First-principles data

| compound | space group | case | theory | DOS within ~0.4 eV of EF [states/eV per atom] |
|---|---|---|---|---|
| α-Sn | Fd-3m | Br substituting for Sn, 1 in 32 | r2SCAN | 0.143 |